Calculated properties

compound, space group, case, theory, remark, result
ZnInGaO4, R3m, "B on In's site, ordered model, neutral, B relaxed off the site, like an interstitial beside a vacancy, 1e20 defects/cm³, 300 K, relaxation-time approximation", PBEsol (partly with r²SCAN force constants) + T-matrix and Boltzmann transport, "the same calculation in r2SCAN missed its lab check; the real, disordered material conducts heat much less well", 50% accumulation frequency of the lattice thermal conductivity 1.3 THz; mean free path below which phonons carry 50% of the heat 230 nm
gaseous Mo(EtCp)2H⁻, -, "singlet, anion of: bis(ethylcyclopentadienyl)hydridomolybdenum", ωB97X-D3(BJ), -, ZPE correction 7.836 eV
"amorphous SiO₂ dried to 1.4 free OH per nm², with strained Si atoms exposed", -, "B2H6 adsorbed, 1.45 nm² periodic slab, gas held at 10 Pa", transition-state theory on HSE06-D3(BJ)//r²SCAN+rVV10, not checked against measurements; one patch of a glass that a learned potential made; the slab has a lower form, "log10 of the equilibrium fractional coverage by the intact molecule at 250 °C, ignoring reactions -6.4"
"uncovered Cu(111) compared with a SiOCH surrogate, methylated amorphous SiO₂ carrying 2.8 Si-bound CH₃ and 1.4 OH per nm²", -, "initial uptake of dicarbonyl(cyclopentadienyl)(ethyl)ruthenium after the inhibitor bis(dimethylamino)dimethylsilane (100 Pa; a full layer wherever it stays), P_prec = 10 Pa", transition-state theory on r²SCAN+rVV10 (no better than guessing on published processes), "this method missed its lab check on sticking probabilities; first steps on ideal surfaces, not a film's selectivity; one patch of a glass that a learned potential made; the limits are for a further step that takes 1 s or no time; the slab may have a lower form; this approach missed its lab check on selectivity; uptake on Cu(111) may be too low", "log10 uptake-rate ratio, Cu(111) over SiOCH, at 150 °C (lower bound) 17.2; log10 uptake-rate ratio, Cu(111) over SiOCH, at 250 °C (lower bound) 10.8; log10 uptake-rate ratio, Cu(111) over SiOCH, at 350 °C (lower bound) 8.4; upper bound for the uptake rate on Cu(111) relative to that on SiOCH, as log10, at 150 °C 21.8; upper bound for the uptake rate on Cu(111) relative to that on SiOCH, as log10, at 250 °C 17.7; upper bound for the uptake rate on Cu(111) relative to that on SiOCH, as log10, at 350 °C 14.7"
gas-phase bond cleavage of CH₂=CHCN giving CH₂CCN + H, -, parent molecule: acrylonitrile, B2GP-PLYP-D3(BJ)//ωB97X-D3(BJ), not checked against measurements; spin-contaminated, "bond strength (BDE, 0 K) 4.53 eV"
AlN(0001) surface terminated by NH₂ on three quarters of the top Al and by NH₃ on the remaining quarter, -, "reaction N-H* + butanal → N-(butanal·H)*, in-plane cell area 1.00 nm²", rev-vdW-DF2//r²SCAN+rVV10, r2SCAN+rVV10 missed its lab check on barriers; the polar slab has an unscreened field, E_TS relative to the separated reactants 0.26 eV
cluster of 3 Sb atoms on W(110), -, without surface reaction, RPBE, the same calculation in r2SCAN+rVV10 missed its lab check, energy of the heaped or upright form less the flat-lying form 2.84 eV
non-crystalline Ga-Zn oxide of metal composition Ga:Zn = 1:2, -, "O atom (neighbours Ga at 1.81 Å (which has 4 O), Zn at 1.91 Å (4 O), Zn at 1.94 Å (4 O); 3.72 Å from the defect) at an O vacancy holding one H (charge +1; as H on metal; the missing O was bonded to 2 Ga and 1 Zn; nearest metals Ga at 1.7 Å, Zn at 2.9 Å, Ga at 3.0 Å, Zn at 3.4 Å and Zn at 3.4 Å)", DFT (r2SCAN), such values missed their lab check; a learned potential made the glass, nuclear quadrupole coupling constant C_Q of ¹⁷O 5.98 MHz; EFG tensor asymmetry 0.23